Calculated properties

hybrid DFT (HSE06) predicts that a Si vacancy near the interface of pseudomorphic Ge on Si(001) (4.8 Å into the Si from interface 1, at a site bonded to 4 Si) (remark: one site in one model) has a net spin moment, q = -1 of 1 μ_B, a minimum silicon–silicon separation across the vacancy in the -1 charge state of 2.75 angstrom and a peak single-atom spin from Hirshfeld population analysis, on Si, in the -1 charge state of 0.25 μ_B.

r2SCAN+rVV10 predicts that the reaction Si-Si + NH3 → Si-NH2 + H-Si of one molecule with one Si-Si bond in silicon-rich hydrogenated amorphous silicon nitride (SiN:H) with 13% H (modelled as Si52N56H16) (at one 2.37 Å bond picked for a low product, with the attacked Si bonded to 3 N and 1 Si, and the leaving Si to 3 N and 1 Si at angles of 98°, 98° and 117° to the bond) (remark: barely checked against measurements; the glass is a bond-switching model; other bonds change too; probably about 0.2 eV too low, to judge by coupled cluster on molecules; includes the molecule's move from another atom, where it may react more easily) has an activation energy relative to the molecule's lowest-energy state next to the bond of 1.83 eV.

DFT (r2SCAN) gives P bound to the W vacancy in tungsten disilicide [I4/mmm] (remark: not checked against measurements) a log10 of the vacancy concentration per host atom required to trap 50% of the P at 100 °C of -60.7, a log10 of the vacancy concentration per host atom required to trap 50% of the P at 400 °C of -34.0 and a log10 of the vacancy concentration per host atom required to trap 50% of the P at 800 °C of -21.7.

LAK on r2SCAN geometries predicts that an O atom (neighbours In at 2.04 Å (which has 4 O), In at 2.11 Å (4 O), In at 2.24 Å (6 O); 3.38 Å from the defect) at an O vacancy holding one H (charge 0; as H on metal; the missing O was bonded to 1 In and 2 Ga; nearest metals Ga at 1.8 Å, In at 2.2 Å, Ga at 2.3 Å, Ga at 3.3 Å and Ga at 3.7 Å) in amorphous InGaO_x (In/Ga = 1/2) (remark: a learned potential made the glass; this form is never the stable one in HSE06) has a spin-up minus spin-down s-electron count in the atomic PAW sphere of 0.008 electrons and a p contribution to the atom's net spin in its projector augmented-wave (PAW) sphere of 0.103 electrons.

HSE06-D3(BJ)//r2SCAN+rVV10 gives the reaction ZrCl4 → ZrCl3* + Cl* (dissociative adsorption) on clean α-quartz SiO$_2$(0001) terminated with Si–O–Si bridges (calculated in a cell of 1.44 square nanometers) (remark: r2SCAN+rVV10 missed its lab check on barriers; may be largely strain) a barrier height ΔE‡ referenced to the adsorbed reactant state of 3.89 eV, a ΔE‡ relative to separated reactants of 3.32 eV and an overall ΔE‡ (greatest rise from any state to any that follows it) of 3.89 eV.

PBEsol on r2SCAN geometries predicts that Ir interstitial in a-GeO$_2$ (in charge state +1, mean value across supercells) (remark: not checked against measurements; a learned potential made the glass; a lower path may be missing; a saddle is unconfirmed) has an activation barrier for moving 10 Å from the ground-state site of 2.32 eV.

hybrid DFT (HSE06) gives interstitial F in amorphous In-Ga-Zn oxide (In:Ga:Zn = 1:3:2) (at a site where it rests at charge -1 as a fluoride ion, with F bonded to Ga at 2.00 Å, In at 2.24 Å, Fermi level at the conduction band minimum, against ½F2) (remark: a learned potential made the glass; not checked against measurements; one site in one model) a defect formation energy, q = -1 of -3.60 eV.

detailed balance with unit sticking on rev-vdW-DF2 gives HCHO on the (100) surface of rhodium (remark: this method missed its lab check on binding energies) a log10 of the thermal desorption rate constant k$_{des}$ in s⁻¹ at 200 °C of 1.5, a log10 of the thermal desorption rate constant k$_{des}$ in s⁻¹ at 300 °C of 4.2 and a log10 of the thermal desorption rate constant k$_{des}$ in s⁻¹ at 400 °C of 6.1.

r2SCAN-D4//ωB97X-D3(BJ) gives the reactant complex of the gas-phase abstraction TaH3Cp2 + Cl → TaH2Cp2 + HCl (spin-1/2 state) (remark: not checked against measurements; strong spin-orbit coupling is left out) a H − H(separated reactants) at 298 K of -52.1 kJ/mol.

RPBE gives H diffusion along the coherent interface of Ir(111) with Ru(0001) (coincidence lattice with 1:1 surface cells, θ = 0°, ε(Ru) = 0.5%, 0.5%) (remark: the same calculation in r2SCAN missed its lab check; an idealized interface; the defect probably lies lower away from the interface) an E$_m$ of interstitial H along [$\bar{1}$01] of 0.37 eV and an E$_m$ of interstitial H along [1$\bar{2}$1] of 0.37 eV.

rev-vdW-DF2//r2SCAN+rVV10 predicts that the reaction O(surface) + H2S(g) → S(surface) + H2O(g) on initially bare MgO (100) (5.7 nm⁻² O → S) (simulation cell with a 1.41 nm² cross-section parallel to the surface) (remark: not checked against measurements; a rebuilt layer, which a real surface needn't reach) has an average ΔE of reaction over the coverage range from zero to the present coverage of 0.75 eV and an average reaction energy from 2.8 per nm² to this coverage of 1.06 eV.

hybrid DFT (HSE06) predicts that interstitial O near the interface of ZrO2/SiO2 on Si(001) (2.4 Å into the amorphous SiO2 from interface 3, the second interface of SiO2 with ZrO2, bonded to 2 Si at charge 0, bonded to 2 Si at charge -2, Fermi level at the VBM of Si, against O2 molecules) (remark: one site in one model; not converged with the cell's size; not checked against measurements) has a formation energy (q = -2) of -0.59 eV.

rev-vdW-DF2 gives SiH$_4$* dissociation into SiH$_3$* and H* on Si-terminated CoSi$_2$(111) with 9.9 preadsorbed Cl atoms per nm² (1.12 nm² of surface per periodic cell) (remark: the layer has a lower arrangement that the search missed; the surface itself rearranges; the layer rearranges into a higher form than its reference, and a lower one may exist; may include a further rebuilding of the surface) a stretched Si-H bond length in the TS geometry (bond breaking) of 1.97 angstrom, an imaginary frequency of the transition state (magnitude, rigid slab) of 902 cm⁻¹, a total net Bader charge of the adsorbed species in the TS geometry of -0.13 e and a ZPE(TS) − ZPE(reactant state) of -0.03 eV.

PBEsol ΔSCF on r2SCAN+rVV10 geometries gives a C atom (in C2H6Al; bonded to 3 H and Al; C-Al 1.95 Å) of the adsorbed product of the step AlMe3 → AlMe2* + Me* on bare InP(110) (coverage 0.68 per nm²) (remark: not checked against measurements; the product may have lower forms) a C 1s XPS chemical shift vs. gas-phase Al(CH3)3 (its C bonded to 3 H and Al) of -1.19 eV.

harmonic transition-state theory on rev-vdW-DF2 predicts that the reaction SiI* + H* → HI* + Si* on Si-terminated NiSi2(111) precovered with 15.6 Si per nm² (1.15 nm² of surface per periodic cell) (remark: this method missed its lab check on clean surfaces' barriers; an adsorbed state may be short-lived; the surface itself rearranges; no saddle, and the path may rise further) has a log10 k$_b$ (s⁻¹ per site, unit coverages) at 300 °C of 8.4.

HSE06 on r2SCAN geometries predicts that an O atom (bonded to 1 In and 3 Zn; 3.63 Å from the defect) at an O vacancy (charge 0; the missing O was bonded to 1 In, 1 Ga and 2 Zn; nearest metals Zn at 1.8 Å, In at 1.9 Å, Zn at 1.9 Å, Ga at 2.5 Å and Zn at 3.4 Å) in a-InGaZnO (In:Ga:Zn = 1:1:2) (remark: such values missed their lab check; a learned potential made the glass) has a ¹⁷O NMR quadrupolar coupling parameter C_Q of 4.02 MHz.